We ran transition-state theory on rev-vdW-DF2//r²SCAN+rVV10 on the reaction Sn-O-H* + SiCl4 → Sn-O-SiCl3* + HCl (next cycle's ligand exchange; following O-H* + SnCl4 → O-SnCl3* + HCl and then O-SnCl3* + H2O → O-SnCl2(OH)* + HCl and then O-SnCl2(OH)* + H2O → O-SnCl(OH)2* + HCl and then O-SnCl(OH)2* + H2O → O-Sn(OH)3* + HCl; the grafted Sn is bonded to one O and one OH of the surface) on α-cristobalite SiO2(101) with a single-silanol density of 4.9 nm⁻² (simulation box cross-sectional area: 1.63 nm2) (remark: r2SCAN+rVV10 missed its lab check on barriers; a higher saddle may lie on the way; the starting surface has a lower form) and found that its log10(k/s⁻¹) from the adsorbed state at 300 °C is 7.6 and its log10(k/s⁻¹) from the adsorbed state at 400 °C is 8.1.

We ran PBEsol on r²SCAN geometries on vacancy-mediated migration of Na in cubic trimolybdenum silicide [Pm-3n, No. 223] (at a Mo lattice site with a paired Mo vacancy, rich limits bounded by the pure elements or by spontaneously forming vacancies, no competing compounds included) (remark: the same calculation in r2SCAN missed its lab check; diffusion in real samples may be far faster) and found that its Ea for diffusion, equilibrium cv, Mo-rich is 4.82 eV and its Ea for diffusion, equilibrium cv, Si-rich is 4.33 eV.

When the gas-phase proton-transfer reaction Ta(CH3O)4(NH2) + NH3 → Ta(CH3O)3(NH2)2 + CH3OH is calculated with ωB97X-D3(BJ), the molar activation entropy from infinitely separated reactants along the singlet reaction path at 1 bar and 298 K is -168.8 J/(mol K) and the ZPE(TS) − ΣZPE(isolated reactants) for the singlet path is -0.6 kJ mol⁻¹.

We ran r²SCAN-D4/SMD//B3LYP-D4 on the aqueous reaction Si(NHSiH3)(NH2)2-NHSiH3 + HF + H3PO4 (Si–N cleavage, silicon nitride cluster model) (3 extra explicit H2O, [preassociated etchant] = 1 M, associative mechanism) (remark: this method missed its lab check; probably overstates the barrier, as another protonated group would leave first; ωB97M-V's Si-N barriers are far below those from measured etch rates) and found that its ΔG‡(25 °C, largest rise from reactants or any earlier minimum) is 39.0 kJ mol⁻¹ and its log10 of the per-bond transition state theory rate in s⁻¹ at 25 °C with 1 M preformed etchant complex is 6.0.

We ran hybrid DFT (HSE06) on a pair made of a Be substitutional on B and the N vacancy (BeB–VN) in h-boron nitride [P6_3/mmc, No. 194] (at the measured lattice, charge -1, spin 1/2, about C2v symmetry, nucleus: N with 3 B at 1.44 to 1.45 Å, 3.35 Å from the atom with the most spin, mean of 4 alike) and found that its PAW-sphere p spin population of the atom is 0.004 electrons.

When Si–Ge bond cleavage in SiF3-Ge(SiH3)3 (a cluster model of SiGe) by HF in aqueous solution (explicit solvation by 3 further H2O, 1 mol dm⁻³ etchant, associative mechanism as an alternative to the lowest route found) is calculated with r²SCAN-D4/SMD//B3LYP-D4 (remark: this method missed its lab check; ωB97M-V's barriers for Ge and SiGe are far above those from measured etch rates), the ΔG‡(25 °C, largest rise from reactants or any earlier minimum) is 65.2 kJ mol⁻¹.

We ran r²SCAN-D4//ωB97X-D3(BJ) on the homogeneous gas reaction in which Mo(CH2CHCH2)4 and SiH2Cl2 swap ligands to yield Mo(CH2CHCH2)3Cl and SiH2ClCH2CHCH2 (remark: not checked against measurements) and found that its heat of reaction ΔH at 298 K is 17.2 kJ mol⁻¹.

When the reaction CH3C(O)2CHC(CH2)O* + O* → CH3C(O)2CC(CH2)O* + OH* on Mo(111) is calculated with rev-vdW-DF2 (remark: this method missed its lab check), the transition-state energy relative to the separately adsorbed reactants is 1.63 eV.

We ran optB88-vdW on rev-vdW-DF2 geometries on an ordered monolayer of the carboxylic acid C9H18O2 (R-COOH → RCOO* + ½ H2, R = octyl) on bare (110)-oriented RuAl surface (surface density 3.99 molecules per nm², 1 in each cell) (remark: this kind of calculation missed its lab check; r2SCAN+rVV10's magnetism here may be an artefact; such changes were mostly too negative; noisy by about 0.05 eV) and found that its work function shift relative to the uncoated surface is -1.41 eV.

When an In atom (bonded to 5 O; to 6 O without the defect; 2.62 Å from the defect) at an O vacancy holding two H (charge +2; as one H on metal and a hydroxyl; the missing O was bonded to 4 In; nearest metals In at 1.9 Å, In at 2.0 Å, In at 2.4 Å, In at 2.6 Å and In at 3.3 Å) in amorphous ternary oxide containing indium and zinc in a mole ratio of 2 to 1 is calculated with LAK on r²SCAN geometries (remark: such values missed their lab check, which had only other elements; a learned potential made the glass; includes a lasting rearrangement of the glass; the sign means little, as η is near 1), the ¹¹⁵In quadrupolar coupling constant C_Q is 178 MHz.

We ran PBEsol on HSE06 geometries on a pair made of a substitutional Ga impurity and Co in an interstitial position (Ga_Si–Co_i) in silicon (charge 0, spin 1, about C3v symmetry, nucleus: Si with 4 Si at 2.35 to 2.36 Å, 4.49 Å from the atom with the most spin, mean of 6 alike) (remark: the isotropic part lacks core polarization) and found that its isotropic hyperfine interaction with the ²⁹Si nucleus is -5.17 MHz and its anisotropic HF interaction constant b for ²⁹Si (defined by A∥ = a + 2b) is -1.12 MHz.

When V_O defect in the interface region of a-La2O3 on a-SiO2 (at a depth of 1.5 Å in amorphous SiO2 from interface 2, with 1 La and 2 Si nearest neighbors) is calculated with hybrid DFT (HSE06) (remark: one site in one model; shallow levels aren't counted; includes a wider rearrangement of the stack), the thermodynamically stable charge state with EF at the valence band maximum of amorphous La2O3 is 2 e and the q at EF = E_CBM of amorphous La2O3 is 0.00 e.

We ran r²SCAN+rVV10 on the reaction H2O(g) → OH* + H* (dissociative adsorption; OH goes to the Al atom and H to the Sb atom) at two bonded surface atoms (bare Al and bare Sb) on clean AlSb(110) (1.61 nm² cell) and found that its net Bader charge of the reacting Sb atom at the saddle point is -1.12 e, its net Bader charge of the reacting Al atom at the saddle point is 2.00 e, its net Bader charge of the reacting O atom at the saddle point is -1.34 e and its net Bader charge of the reacting H atom at the saddle point is -0.03 e.

We ran ωB97M-V/SMD//B3LYP-D4 on the intermediate in the aqueous oxidation of the Ge-Ge bond of Ge(OH)3-GeH3 (a cluster model of germanium) by H2O2 with HF (3 further explicit waters, etchant at 1 mol/L, its parts already together, multistep oxidation; at this point: with the bond broken and nothing in its place) and found that its q_IAO(central Ge) is 0.89 e and its q_IAO(leaving Ge) is 0.83 e.

When the homogeneous gas reaction in which GeCl4 and BBr3 swap ligands to yield GeBrCl3 and BBr2Cl is calculated with ωB97X-D3(BJ), the entropy change of the reaction at 298 K and 1 bar is 20.1 J/(mol K) and the ΔZPVE from reactants to products is 0.3 kJ mol⁻¹.

When an ordered monolayer of the carboxylic acid C13H23F3O2 (R-COOH → RCOO* + ½ H2, R = 12,12,12-trifluorododecyl) on bare (100)-oriented TiN surface (surface density 4.48 molecules per nm², 2 in each cell) is calculated with BEEF-vdW on rev-vdW-DF2 geometries (remark: not checked against measurements), the average reaction energy per adsorbate (uncoated surface and gas as reference, negative = favourable) is -2.88 eV and the φ (uncoated substrate) is 3.14 eV.

We ran HSE06 on r²SCAN+rVV10 geometries on NaCl-type GaN with 4.17% Be and 4.17% Zr substitution on the cation sublattice (zero stress, one Ga44Be2Zr2N48 special quasirandom structure (SQS)) (remark: not checked against measurements) and found that its ΔEv relative to wurtzite (anion alignment) is 0.14 eV and its conduction-band offset relative to the wurtzite phase, aligned at the anions is -1.10 eV.

We ran PBEsol ΔSCF on r²SCAN+rVV10 geometries on an O atom (bonded to C, and to La of the surface; accepting an H bond from O) of intact adsorbed acetylacetone (enol) on bare h-La2O3(0001) (adsorbed at an areal density of 0.83/nm²) (remark: its lab check passed, but had no case like this; at best metastable, as a reacted form is lower; a little less sure, as it converged slowly) and found that its O 1s binding energy (referenced to the vacuum level of the adsorbate-free surface, calibrated to one measured line) is 535.50 eV.

We ran r²SCAN ΔSCF on r²SCAN+rVV10 geometries on an O atom (in C5H5MgO3; bonded to C and O; one of 2 alike) of the adsorbed product of the step O-Mg(C5H5)* + O3 → O-Mg(C5H5O3)* (earlier: MgCp2 binds at O-H and loses Cp as CpH) on hydroxylated MgO(111), with 13.1 bridging OH per nm² (coverage 1.09 per nm²) (remark: its lab check passed, but had no case like this; the product may have lower forms; less sure, as electrons probably drifted into a level that the hole pulls down) and found that its O 1s binding energy (referenced to the vacuum level of the adsorbate-free surface, calibrated to one measured line) is 536.15 eV, its O 1s BE shift from the substrate signal is 3.92 eV and its ΔBE_final(O 1s) vs. substrate peak is 0.15 eV.

We ran r²SCAN+rVV10 on a Ti atom (in Br3Ti; bonded to 3 Br, and to O and 2 Ru of the surface) of reacted TiBr4 (split into Br3Ti (on O and Ru) and Br (on Ru)) on Ru(0001) slab with an ordered (2×2) overlayer of O adatoms in threefold hcp positions (¼ monolayer) (adsorbed at an areal density of 0.99/nm²) (remark: other products may be lower) and found that its shortest Ti–Br bond is 2.39 Å, its longest Ti-Br bond distance is 2.75 Å, its Ti–O bond length to the surface is 1.71 Å, its smallest r(Ti–Ru) to a substrate atom is 2.76 Å, its length of the longest bond from titanium to surface ruthenium is 3.25 Å and its height z (z = 0 at the top heavy atom of the adsorbate-free surface) is 1.3 Å.

When an ordered monolayer of the carboxylic acid C12H24O2 (R-COOH → RCOO* + H*, R = undecyl, H* on a surface anion) on bare (10-10)-oriented AlN surface (surface density 4.32 molecules per nm², 2 in each cell) is calculated with rev-vdW-DF2 (remark: this kind of calculation missed its lab check), the film thickness from the topmost atom of the uncoated substrate to the topmost atom of the monolayer, ignoring hydrogen is 14.2 Å.

We ran harmonic transition-state theory on RPBE//rev-vdW-DF2 on the reaction Ir(hfac)(CO)2* → Ir(CF3C(O)CC(CF3)O)(CO)2* + H* on Ir(111) precovered with 6.2 CH3 per nm² (1.61 nm² cell, hfac: hexafluoroacetylacetonate) (remark: the barrier may be too high, as the path starts above the reactants' lowest state; may be too fast, as any rise to the separated fragments isn't counted; the reactant is unbound in this method, so this means little) and found that its log10(k1/s⁻¹), forward step, T = 200 °C is -27.7, its log10(k1/s⁻¹), forward step, T = 300 °C is -20.8 and its log10(k1/s⁻¹), forward step, T = 400 °C is -15.9.

We ran r²SCAN+rVV10 on the reaction O-Sn(iPr)(NMe2)2* + H2O → O-Sn(iPr)(NMe2)(OH)* + HNMe2 (co-reactant's ligand exchange; following O-H* + Sn(iPr)(NMe2)3 → O-Sn(iPr)(NMe2)2* + HNMe2; the grafted Sn is bonded to one O and two OH of the surface) on hydroxylated β-Ga2O3(010), with 5.8 terminal OH and 5.8 bridging OH per nm² (1.37 nm² cell) (remark: the reference surface relaxed to a lower form) and found that its zero-point correction to Ea from the adsorbed state is -0.12 eV, its ΔZPE of the transition state relative to the separated reactants is 0.02 eV and its zero-point vibrational energy (ZPVE) correction to the adsorption energy of the reactant before it reacts is 0.14 eV.

We ran DFT (r2SCAN) on In migration by the interstitial mechanism in TaC [Fm-3m] (remark: not checked against measurements) and found that its migration barrier in all three dimensions is 3.22 eV, its solution energy at the highest saddle point, relative to bulk In is 16.13 eV, its ΔE (true interstitial − most stable form, on a host atom's site) is 1.66 eV and its migration barrier for purely interstitial diffusion, without occupying a host lattice site is 1.56 eV.